At the r2SCAN meta-GGA level, ordered GaP0.4As0.6 (space group Imm2) shows an average electron effective mass of 0.08 m_0. At the PBEsol+SOC level, Co1 La1 O6 Po1 (space group P312) shows an average electron effective mass of 1.32 m_0. At the r2SCAN meta-GGA level, AgCuHgSiS4 (space group I-4) shows an average electron effective mass of 0.17 m_0. At the r2SCAN meta-GGA level, Ag1 C2 K1 (space group P42/mmc) shows an average electron effective mass of 0.37 m_0. At the DFT (PBEsol) level, Hg1 Se4 Te2 Zn5 (space group P31m) shows an average electron effective mass of 0.06 m_0. According to r2SCAN meta-GGA, ordered Mg0.5Cd0.5S0.75Te0.25 (space group P3m1) has an average electron effective mass of 0.22 m_0. At the rSCAN level, Al1 La1 S3 (space group R-3c) shows an average electron effective mass of 0.73 m_0. At the r2SCAN+D3(BJ)+SOC level, Bi1 Br1 Ca1 S2 (space group C2/m) shows an average electron effective mass of 0.59 m_0. According to DFT (PBEsol), Na1 Rh1 Se2 (space group R-3m) has an average electron effective mass of 0.25 m_0. According to HSE06 hybrid DFT, As1 Bi1 K2 Mg2 (space group P4mm) has an average electron effective mass of 0.13 m_0. According to rVV10, a sheet of CdAt2 (space group R-3m) (2 layers) has an average electron effective mass of 0.15 m_0. At the r2SCAN+D3(BJ) level, a sheet of I1 S1 Y1 (space group Pmmn) (1-layer) shows an average electron effective mass of 0.59 m_0. According to MS1, MgPb3S2Se2 (space group R-3m) has an average electron effective mass of 0.27 m_0. According to DFT (PBEsol), Ca2 Mg1 S2 Te1 (space group Immm) (remark: doubtful) has an average electron effective mass of 0.44 m_0. According to v2-sregTM, Cl2 Hf1 S1 Te1 (space group Cm) has an average electron effective mass of 0.50 m_0. According to r2SCAN meta-GGA, Ca3 Mg1 Mo4 O16 (space group C2) (remark: doubtful) has an average electron effective mass of 5.18 m_0. At the DFT (PBEsol) level, Au1 Cs1 Se2 Te1 (space group C2/c) shows an average electron effective mass of 0.25 m_0. At the HSE06+D3 level, a sheet of I2 Sr1 (space group R-3m) (1-layer) shows an average electron effective mass of 0.58 m_0. According to DFT (PBEsol), Ag1 Bi1 Cu1 K4 Sb1 (space group Cm) (remark: doubtful: two programs disagree under PBEsol) has an average electron effective mass of 0.33 m_0. According to r2SCAN meta-GGA, Ca1 F2 (space group Fm-3m) has an average electron effective mass of 0.56 m_0. According to SCAN, Cd1 Pb4 S3 Te2 (space group Immm) has an average electron effective mass of 0.19 m_0. At the r2SCAN meta-GGA level, As1 B4 Bi1 P1 Sb1 (space group Pm) (remark: doubtful) shows an average electron effective mass of 0.31 m_0. At the r2SCAN meta-GGA level, Hf2Ni2GaBi (space group I-42d) shows an average electron effective mass of 0.55 m_0. At the r2SCAN meta-GGA level, Ba3ScAlO6 (space group Cmcm) shows an average electron effective mass of 1.02 m_0. At the r2SCAN meta-GGA level, ordered Cd0.4Hg0.6S0.6Se0.4 (space group Imm2) (remark: doubtful: the gap is so narrow that the bands may be inverted) shows an average electron effective mass of 0.03 m_0. At the r2SCAN+D3(BJ) level, S5 Se1 Sn3 (space group P31m) shows an average electron effective mass of 0.42 m_0. According to r2SCAN meta-GGA, C4 N1 Na4 P3 (space group Fmm2) (remark: doubtful) has an average electron effective mass of 1.07 m_0. At the DFT-LDA level, ordered In0.5Ga0.5Se (space group Pmm2) shows an average electron effective mass of 0.08 m_0. At the rev-vdW-DF2 level, Al1 Au1 S2 (space group C2/c) shows an average electron effective mass of 0.30 m_0. According to DFT (PBEsol), Ca3 Mg1 O12 Ti4 (space group Pm) (remark: doubtful) has an average electron effective mass of 0.90 m_0. According to HISS, Ge1 Mg2 O8 Sn2 (space group C2/m) has an average electron effective mass of 0.35 m_0. According to mBJ, YAlO3 (space group Imma) has an average electron effective mass of 0.89 m_0.